Simulation summary

r²SCAN+rVV10 gives Pt2ZrSe4 (space group No. 88) a shear modulus of 33 GPa and a Young's modulus of 91 GPa.
r²SCAN+rVV10 gives KSiB3 (space group No. 166) a shear modulus of 89 GPa and a Young's modulus of 208 GPa.
r2SCAN predicts that ScRuSb (space group No. 131) has a shear modulus of 64 GPa and a Young's modulus of 163 GPa.
r²SCAN+U predicts that HfV3O9 (space group No. 9) has a shear modulus of 25 GPa and a Young's modulus of 62 GPa.
r2SCAN predicts that Ru4Si3 (space group No. 62) has a shear modulus of 115 GPa and a Young's modulus of 301 GPa.
r2SCAN gives ordered Hf0.75Zr0.25C (space group No. 166) a shear modulus of 189 GPa and a Young's modulus of 449 GPa.
r2SCAN gives Li2Sc2CO2 (space group No. 166) a shear modulus of 106 GPa and a Young's modulus of 253 GPa.
r2SCAN gives alpha-NbO2 a shear modulus of 91 GPa and a Young's modulus of 242 GPa. As measured, it has a shear modulus of 97.19 GPa (tetragonal, 296 K, Hill average from single-crystal constants, ultrasonic pulse).
r2SCAN predicts that Li2MgNb4O8 (space group No. 10) has a shear modulus of 116 GPa and a Young's modulus of 283 GPa.
r²SCAN+rVV10 gives Sc2ZrN3 (space group Immm) a shear modulus of 179 GPa and a Young's modulus of 429 GPa.
r2SCAN predicts that Ra4Ba4PtHf7O24 (space group No. 164) has a shear modulus of 76 GPa and a Young's modulus of 194 GPa.
PBEsol predicts that TiPd3 (space group No. 139) has a shear modulus of 79 GPa and a Young's modulus of 209 GPa.
r²SCAN+rVV10 gives HfTe (space group No. 187) a shear modulus of 63 GPa and a Young's modulus of 160 GPa.
r²SCAN+rVV10 gives HfTeSe (space group P63mc) a shear modulus of 17 GPa and a Young's modulus of 43 GPa.
r2SCAN predicts that GeSi (space group R-3m) has a shear modulus of 63 GPa and a Young's modulus of 151 GPa.
r²SCAN+U predicts that Al2CrV3O12 (space group No. 12) has a shear modulus of 84 GPa and a Young's modulus of 216 GPa.
r²SCAN+U+rVV10 gives Ca2Ni3O8 (space group No. 12) a shear modulus of 60 GPa and a Young's modulus of 160 GPa.
r2SCAN gives HfIrSn (space group No. 189) a shear modulus of 72 GPa and a Young's modulus of 190 GPa.
r2SCAN gives LaSeS (space group No. 14) a shear modulus of 41 GPa and a Young's modulus of 102 GPa.
r2SCAN predicts that Sc2Mg12N3 (space group No. 166) has a shear modulus of 39 GPa and a Young's modulus of 95 GPa.
PBEsol predicts that Cu2ZnAl (space group No. 164) has a shear modulus of 54 GPa and a Young's modulus of 141 GPa.
r²SCAN+rVV10 gives Cu3VSeS3 (space group Cmc21) a shear modulus of 28 GPa and a Young's modulus of 70 GPa.
r2SCAN predicts that MnSi6C5N2 (space group Cmc21) has a shear modulus of 152 GPa and a Young's modulus of 368 GPa.
r2SCAN gives Ca2TiNbO6 (space group No. 14) a shear modulus of 98 GPa and a Young's modulus of 250 GPa.
r2SCAN predicts that Hg11ZnS12 (space group No. 1) has a shear modulus of 11 GPa and a Young's modulus of 27 GPa.
r²SCAN+rVV10 predicts that Mg8CuAg7Sb8 (space group F-43m) has a shear modulus of 25 GPa and a Young's modulus of 66 GPa.
r2SCAN gives Ti4Si2N7 (space group P-3m1) a shear modulus of 101 GPa and a Young's modulus of 240 GPa.
r²SCAN+rVV10 predicts that Hg(IO3)2 (space group No. 14) has a shear modulus of 16 GPa and a Young's modulus of 43 GPa.
r2SCAN gives NiSi3P4 (space group No. 121) a shear modulus of 71 GPa and a Young's modulus of 176 GPa.
r2SCAN gives Li8Cu16GaSi7 (space group No. 225) a shear modulus of 61 GPa and a Young's modulus of 155 GPa.
r²SCAN+rVV10 gives K12Pr10Se3S20 (space group No. 3) a shear modulus of 25 GPa and a Young's modulus of 63 GPa.
r2SCAN predicts that LiAg2AsTeS3 (space group No. 31) has a shear modulus of 12 GPa and a Young's modulus of 32 GPa.